First-principles data

PBEsol on HSE06 geometries run on Si₃N₄/GaN(11̄00) interface, mean line of the regular Ga atoms inside the GaN in a stack (remark: one small model of the interface) finished: standard deviation over atoms of the initial-state Ga 2p shift = 0.07 eV